When Re3Al in Pm-3n is calculated with DFT (PBEsol), the net moment is 0.0 μB/atom.

When Na4MgIn2TiS8 in C2/m is calculated with HSE06 hybrid DFT, the net moment is 0.0 μB/atom.

We ran r²SCAN+rVV10 on YBi2SbTe6 in F222 and found that its net moment is 0.0 μB/atom.

We ran r2SCAN meta-GGA on Fe2WO6 in P-31m and found that its net moment is 0.0 μB/atom.

We ran r²SCAN+D4 on As2PoSe2 in R-3m and found that its net moment is 0.0 μB/atom.

When CuSc2Te2F4 in P4/mmm is calculated with r²SCAN+rVV10, the net moment is 0.0 μB/atom.

We ran r²SCAN+U on Cu3MgCo8O16 in C222 and found that its net moment is 0.0 μB/atom.

We ran r2SCAN meta-GGA on SrMgZr2N4 in R-3m and found that its net moment is 0.0 μB/atom.

We ran r²SCAN+rVV10 on Cu2HgRuSe4 in I-42m and found that its net moment is 0.0 μB/atom.

When CuIn3Te5 in C2 is calculated with r²SCAN+rVV10, the net moment is 0.0 μB/atom.

We ran r2SCAN meta-GGA on Ti5Co5Sn2C3 in I4/mmm (remark: the magnetic order is undecided) and found that its net moment is 0.0 μB/atom.

We ran r2SCAN meta-GGA on CoGa2 in P4/mmm and found that its net moment is 0.0 μB/atom.

We ran r²SCAN+rVV10 on stishovite (SiO2) in P42/mnm and found that its net moment is 0.0 μB/atom.

We ran r²SCAN+rVV10 on LaHfSbO5 in C2/m and found that its net moment is 0.0 μB/atom.

We ran r²SCAN+rVV10 on HfTaMoSe6 in P-1 and found that its net moment is 0.0 μB/atom.

When Pd2Ir2S5 in Pbcn is calculated with r²SCAN+rVV10, the net moment is 0.0 μB/atom.